First-principles data

| compound | space group | case | theory | remark | n at 589 nm (for ħω < direct E$_g$) | birefringence at 589 nm (if below the direct band gap) |
|---|---|---|---|---|---|---|
| defect chalcopyrite Ga$_2$MnSe$_4$ | - | gap: HSE06, wavelength: 589, thickness: 500 | r2SCAN with independent particles and HSE06's gap, at 589 nm | - | 2.70 | 0.009 |
| TlNdSe2 | R-3m | gap: HSE06, wavelength: 589, thickness: 500 | r2SCAN with independent particles and HSE06's gap, at 589 nm | 4f levels left out | 3.00 | 0.038 |